compound, space group, system, functional, remark, result
Ru(C₂H₄)Cl(CO)₃(a) → RuCl(CO)₃(a) + C₂H₄(a) on the ruthenium (0001) surface, -, -, harmonic transition-state theory on rev-vdW-DF2, "this method missed its lab check on barriers; only an estimate, as no saddle converged", log10 of the backward rate constant in site⁻¹ s⁻¹ at 300 °C and unit coverages 1.6
"Sn(NEtMe)4 adsorbed on hydroxylated α-Al2O3(0001), with 15.3 bridging OH per nm²", -, "coverage 0.73 per nm², intact", r2SCAN+rVV10, -, "surface preparation energy (distortion to the adsorption geometry) 0.03 eV; ΔE_def of the adsorbate 0.12 eV; interaction energy between the deformed adsorbate and the deformed surface -1.24 eV; E_ads,nl (nonlocal dispersion part of the adsorption energy) -0.74 eV"
pristine β-Ga₂O₃(010), -, surface Ga atom (bonded to 4 O; 1.5 Å below the surface's top heavy atom; one of 4 alike), r2SCAN ΔSCF on r2SCAN+rVV10 geometries, "its lab check passed, but had no case like this; the surface is metastable, as it has a lower form", Ga 2p3/2 chemical shift referenced to the substrate's own Ga 2p3/2 line -0.18 eV; initial-state contribution to the substrate-referenced gallium 2p3/2 binding-energy shift -0.18 eV; ΔBE_final(Ga 2p3/2) vs. substrate peak 0.00 eV
wurtzite GaN with Y on 33.3% of the cation sites, -, "stress-free, one quasi-random Ga32Y16N48 cell", r2SCAN+rVV10, -, Ga effective coordination number 3.9; mean bond length at Ga sites 1.973 angstrom; Y effective coordination number 4.0; mean bond length at Y sites 2.232 angstrom; N effective coordination number 3.6; mean bond length at N sites 2.021 angstrom
amorphous-phase InGaZnO₄, -, "O atom (bonded to 3 In; to 3 In and 1 Ga without the defect; 3.51 Å from the defect) at interstitial H (charge -1; as a hydroxyl; nearest metals Zn at 2.4 Å, Ga at 2.4 Å, Zn at 2.5 Å, In at 2.7 Å and In at 2.8 Å)", LAK on r2SCAN geometries, "such values missed their lab check; a learned potential made the glass; metals trap two of the electrons, and in HSE06 such forms are almost never as stable as charge +1", ¹⁷O quadrupole coupling constant (C_Q) 2.87 MHz
gaseous Ru(CO)(PF3)⁺, -, "doublet, cation of: carbonyl(trifluorophosphine)ruthenium", ωB97X-D3(BJ), -, Hirshfeld charge q(Ru) 0.60 e; Hirshfeld charge of the carbonyl ligand 0.10 e; sum of Hirshfeld atomic charges over the PF₃ ligand 0.31 e; Hirshfeld ρs(Ru) 0.98; spin population (Hirshfeld) of coordinated CO 0.00; Hirshfeld spin population on the trifluorophosphine ligand 0.01
α-cristobalite SiO₂(101) with OSiMe3 and OH coverages of 2.4 and 2.4 nm⁻², -, "surface C atom (bonded to 3 H, and to O of the adsorbate; 1.5 Å below the adsorbate-free surface's top heavy atom) beside reacted atomic O (turned into CH3O (with CH3 from the slab, on Si)), coverage 0.61 per nm²", r2SCAN+rVV10, one of several forms of this termination; other products may be lower, bond distance R(C–H) 1.09 angstrom; substrate–adsorbate bond distance d(C–O) 1.43 angstrom
"Br atom transfer from adsorbed Al(C₂H₅)Br to the Al-terminated Al₃Ti(110) surface, leaving Al(C₂H₅)*", -, -, harmonic transition-state theory on RPBE//rev-vdW-DF2, -, log10 of the forward rate coefficient in s⁻¹ at 200 °C 11.3; log10 of the forward rate coefficient in s⁻¹ at 300 °C 11.5; log10 of the forward rate coefficient in s⁻¹ at 400 °C 11.6; log10 of the backward rate constant in site⁻¹ s⁻¹ at 300 °C and unit coverages 11.9
Cl_O in amorphous In-Ga-Zn-O (In:Ga:Zn = 2:1:1), -, "at an O site originally bonded to Zn at 1.99 Å, Zn at 2.02 Å, In at 2.15 Å, In at 2.17 Å, Fermi level at the conduction band minimum, against ½Cl2 and ½O2", HSE06 (relaxed in HSE06), a learned potential made the glass; not checked against measurements; one site in one model; includes a lasting rearrangement of the glass, "defect formation energy, q = -1 2.58 eV"
AgCuO₂, C2/m, "r2SCAN structure, axes b < c < a", r2SCAN, "its Fermi surface is small, so slight doping could change this greatly; it has a gap, or nearly one, in some functional, so may be no metal; the lattice has imaginary phonons at 295 K in one or more functionals", "ρ·λ (constant-MFP model, with ρ taken as 3/Tr σ) 171 ×10⁻¹⁶ Ω m²"
"Y-doped, O-deficient tetragonal ZrO₂ (P42/nmc) with Y on 6.25% of cation sites and compensating vacancies on 1.56% of O sites", -, "clamped to the polar phase's (001) plane at -1% biaxial strain, in its own lowest orientation, one quasi-random Zr30Y2O63 cell", r2SCAN+rVV10, -, Y effective coordination number 7.6; mean bond length at Y sites 2.309 angstrom; Zr effective coordination number 6.7; mean bond length at Zr sites 2.151 angstrom; O effective coordination number 3.4; mean bond length at O sites 2.159 angstrom
the gas-phase reaction RhCp(CO)(PEt3) → RhCp(PEt3) + CO, -, -, PBE0-D3(BJ), not checked against measurements; a ground state's spin is unsure, "BDE at 298 K 261.1 kJ mol⁻¹; ΔrS(298 K, 1 bar) 153 J/(mol K)"
monoclinic HfO2, P21/c, "interstitial C, charge +2, C1 symmetry", HSE06 at r2SCAN's lattice, -, mean separation of the defect's carbon atom from 2 neighbouring oxygen atoms 1.310 angstrom
SrNiGe, Pnma, "r2SCAN structure, axes b < a < c", r2SCAN + spin-orbit coupling, -, average Fermi velocity 3.22 ×10⁵ m/s
"amorphous multicomponent oxide with In, Ga and Zn cations in a mole ratio of 2:1:2", -, "O atom (bonded to 1 In and 3 Zn; 3.35 Å from the defect) at an O vacancy holding two H (charge +2; as one H on metal and a hydroxyl; the missing O was bonded to 3 In and 1 Ga; nearest metals Ga at 1.8 Å, In at 2.3 Å, In at 2.5 Å, In at 2.5 Å and Ga at 3.6 Å)", r2SCAN, such values missed their lab check; a learned potential made the glass, ¹⁷O quadrupole coupling constant (C_Q) -4.26 MHz; quadrupole asymmetry parameter η 0.52
electron-attachment-induced NO loss from gas-phase Ir(CO)₃(NO) giving Ir(CO)₃⁻, -, -, ωB97M-V//ωB97X-D3(BJ), not checked against measurements, reaction threshold energy from thermochemistry at 0 K -0.70 eV
OSG (SiCOH) with a Si-CH₂-Si to Si-O-Si ratio of 1:3 (Si₃₂C₁₆O₄₈H₃₂ cell), -, "reaction Si-O + HF → Si-F + H-O of one molecule with one Si-O bond, at one 1.62 Å bond picked for a low product, with the attacked Si bonded to 4 O, and the leaving O to 2 Si at an angle of 162° to the bond, in the product", r2SCAN+rVV10, the glass is a bond-switching model, net Bader charge of the silicon atom under attack 3.28 e; Bader charge of the leaving oxygen -1.49 e; net atomic charge of the molecule's F from Bader analysis -0.85 e; Bader charge q(H) of the transferred atom 0.68 e
a-Ta₂O₅ (4.7 OH/nm²), -, "MoO2Cl2 adsorbed on a full inhibitor layer of bis(dimethylamino)dimethylsilane (bound by SiMe2(NMe2)2 + H* → SiC4H12N* + C2H7N; 3.1 per nm²), 1.27 nm² cell, gas at 10 Pa", transition-state theory on optB88-vdW//r2SCAN+rVV10, not checked against measurements; one patch of a glass that a learned potential made; the slab has a lower form; with estimated vibrations, "log10 of the equilibrium fractional coverage by the intact molecule at 400 °C, ignoring reactions -7.2"
interstitial fluorine impurity at the (131) twin interface in C54 TiSi₂, -, "1.37 solute atoms per nm², with a the shortest axis and c the longest", r2SCAN + Landauer transport, this method missed its lab check on pure metals' clean boundaries; may not be converged, segregation-induced change in GB specific resistance -0.070 fΩ m²; areal resistance 1.87 fΩ m²; mean probability of electron backscattering at the interface 53.9 %; G/A (Landauer) 0.2876 ×10¹⁵ S/m²
substitutional Sn on Ni sites at the (110) twin boundary of MnP-type NiSi, -, one solute atom per 0.68 nm², r2SCAN, not checked against measurements; the fracture surfaces are metastable, "Δ(2γ_int) per solute atom in the Rice-Wang model, solute in the as-cleaved position (negative = embrittling) -3.73 eV; work of separation with solute minus that without, per area (solute not moved to another surface site after cleavage) -0.88 J m-2; ΔE_seg,surf vs substitutional site in bulk NiSi, as-cleaved solute position, negative if bound -4.53 eV"
layered hexagonal (held flat) GaN with Lu on 50% of the cation sites, -, "stress-free, one quasi-random Ga24Lu24N48 cell", HSE06 on r2SCAN+rVV10 geometries, this method missed its lab check, computed energy gap (counting any defect levels) 2.21 eV
homogeneous gas reaction RuOF₄ + BH₃ → RuH(BH₂O)F₄ (addition route), -, -, PW6B95-D3(BJ)//ωB97X-D3(BJ) (ωB97X-V for some structures), "not checked against measurements; spin-contaminated; a species has a lower, rearranged form", reaction enthalpy ΔHr (298 K) -163.9 kJ mol⁻¹
two-atom system of uncharged Ca and Co in free space, -, "lowest electronic state found, the interaction energy over the bare nuclei's repulsion", scalar-relativistic r2SCAN, not checked against measurements; r2SCAN's free Co atom has a configuration that isn't the lowest in CCSD(T), screening function φ(1.4 Å) 0.000979; screening function φ(1.5 Å) 0.000490; screening function φ(1.6 Å) 0.000221; screening function φ(1.8 Å) -9.83e-05; screening function φ(2 Å) -0.000259
gas-phase reaction Co(EtCp)2 → Co + [CH3][CH2][C]1[CH][CH][CH][CH]1[CH]1[CH][CH][CH][C]1[CH2][CH3], -, -, transition-state theory on PBE0-D3(BJ) with Lindemann falloff, "the same calculation in ωB97M-V missed its lab check on main-group rates; the saddle lies below the separated products; a ground state's spin is unsure; a bond opens before this saddle, over an unknown barrier; the products need a change of spin", "common logarithm of an upper bound to k in s⁻¹ at 300 °C, N₂ bath gas at 100 Pa -17.9"